Computed values

N on Si's site near the interface of pseudomorphic Si0.75Ge0.25 on Si(001), 0.3 Å into the Si0.75Ge0.25 from interface 1, at a site bonded to 1 Ge + 3 Si by hybrid DFT (HSE06) (remark: one site in one model; this method missed its lab check) => effective correlation energy U (negative for negative-U behavior), charge state 0 0.54 eV
5-atom Nb cluster on bare β-Mo₂N(001), lowest total energy among the structures sampled, no cluster-surface reaction by DFT-PBEsol (remark: the same calculation in r2SCAN+rVV10 missed its lab check) => Eb/n relative to isolated adatoms (positive = attractive) 0.73 eV, energy required to detach a single atom from the cluster onto the bare surface as an isolated adatom 0.80 eV, excess energy per atom relative to the bulk metal 0.88 eV